{"formula": "orthorhombic MgCdCrO4", "sg": "Imma, #74", "xc": "PBE+U", "net spin moment [μ_B/atom]": 0.29}
{"formula": "rhombohedral In3AlAs4", "sg": "R3m, #160", "case": "(0001) in-plane biaxial strain of -0.8%", "xc": "GGA-PBEsol", "out-of-plane strain normal to (0001) [%]": 0.471}
{"formula": "orthorhombic calcium iodide (CaI2)", "sg": "Pnnm, #58", "xc": "r2SCAN+D4", "remark": "without LO-TO splitting", "highest phonon wavenumber at q = 0 (without LO–TO splitting) [cm^-1]": 194}
{"formula": "trigonal InBNP", "sg": "P3m1, #156", "case": "(0001) in-plane biaxial strain of -2.4%", "xc": "GGA-PBEsol", "remark": "without LO-TO splitting", "highest phonon wavenumber at q = 0 (without LO–TO splitting) [cm^-1]": 947}
{"formula": "CdI2-type hafnium disulphide", "case": "(0001) in-plane biaxial strain of -3%", "xc": "LDA (VWN)", "calculated E_g^dir [eV]": 1.346}
{"formula": "tetragonal Ca2MoCrO6", "sg": "P4/mmm, #123", "xc": "PBE+U", "largest local spin magnetic moment μ_spin [μB]": 2.830}
{"formula": "orthorhombic aluminium vanadate (AlVO4)", "sg": "Cmmm, #65", "xc": "HSEsol", "calculated bandgap [eV]": 1.47}
{"formula": "Sc3AlO6", "sg": "R3", "xc": "RPBE", "lowest optical phonon frequency at Γ (imaginary shown as negative) [cm^-1]": 198.6}
{"formula": "Ni3S2", "sg": "R32", "xc": "GGA-PBE", "DOS near E_F (about ±0.2 eV) [states/eV per atom]": 0.426}
{"formula": "trigonal In2AlAs3", "sg": "P3m1, #156", "xc": "GGA-PBEsol", "calculated bandgap [eV]": 0.17}
{"formula": "rhombohedral In2SeS", "sg": "R3m, #160", "case": "applied [1-100]–[0001] shear of +1.12%", "xc": "HSE06@PBE", "calculated bandgap [eV]": 0.94}
{"formula": "trigonal HgBiS2", "sg": "P3m1, #156", "xc": "GGA-PBE", "V/N [A^3/atom]": 29.5}
{"formula": "α-stannous oxide", "sg": "P4/nmm, #129", "case": "(001) in-plane biaxial strain of +3%", "xc": "PBE+D3(BJ)", "lowest optical phonon frequency at Γ (imaginary shown as negative) [cm^-1]": 104.2}
{"formula": "Ag2CuAl", "sg": "Cm", "case": "Cm order with 50% unlike pairs", "xc": "GGA-PBEsol", "V/N [A^3/atom]": 14.9}
{"formula": "tetragonal MgZn4O5", "sg": "I-4m2, #119", "xc": "GGA-PBEsol", "hole effective mass m_h* harmonically averaged over directions [m₀]": 0.600}
{"formula": "trigonal Mg2ZnO3", "sg": "P-3m1, #164", "case": "uniaxially strained by -3.6% along [0001]", "xc": "GGA-PBE", "ε_s": 14.2}